{"formula": "(100)-oriented tetragonal YZnRhGe2 surface", "sg": "I-4m2", "case": "d_slab = 8.0 Å", "xc": "r²SCAN+rVV10", "density of states within about 0.2 eV of the Fermi level [states/eV per atom]": 0.441}